According to rev-vdW-DF2, CSe2 (carbon diselenide) (Pa-3) has a CBM effective mass of 1.71 m0. At the mBJ level, Pb5TaSb3O15 (P3m1) shows a CBM effective mass of 0.52 m0. At the r²SCAN+D3(BJ) level, Y3Cu3SeS5 (P31m) shows a CBM effective mass of 0.85 m0. According to r²SCAN+rVV10, In2AlPAs2 (Pm) has a CBM effective mass of 0.07 m0. At the r²SCAN+D3(BJ) level, FeGaI6 (Cm) (remark: doubtful) shows a CBM effective mass of 8.58 m0. According to vdW-DF-cx, RbHg2GaTe4 (I222) (constrained to the RbHg2InTe4 lattice) has a CBM effective mass of 0.23 m0. At the r²SCAN+D4 level, C8H4N2S2 (P21/c) (P = 3 GPa) (remark: doubtful) shows a CBM effective mass of 3.73 m0. At the HSE06 hybrid DFT level, CsNa2Bi (R-3m) shows a CBM effective mass of 0.07 m0. At the r2SCAN meta-GGA level, n = 2 Ruddlesden–Popper Ba3Hf2S7 ([110], [001] shear strain component = +2.4%) shows a CBM effective mass of 0.28 m0. According to mBJ, In6WO12 (R-3) ([1-100], [0001] shear strain component = +3.6%) (remark: doubtful: the k-points may have missed a band edge, or a crossing of bands) has a CBM effective mass of 4.60 m0. At the r²SCAN+D3(BJ) level, C6H6N4O2 (P-1) (+3% biaxial strain in the (001) plane, other dimensions held) (remark: doubtful) shows a CBM effective mass of 2.87 m0. At the mBEEF level, Ba4Sn2SO7 (C2/m) shows a CBM effective mass of 0.51 m0. At the HSE03 level, Sr3PbO4 (Pm-3m) shows a CBM effective mass of 0.33 m0. At the HSEsol level, Li2MgHgN2 (R3m) shows a CBM effective mass of 0.09 m0. According to r²SCAN+D3(BJ), C10H6S2 (P-1) has a CBM effective mass of 1.48 m0. According to HSE06 hybrid DFT, rhombohedral bismuth iron oxide (R3c) ((11-20) biaxial strain, ε = +2%) has a CBM effective mass of 2.39 m0.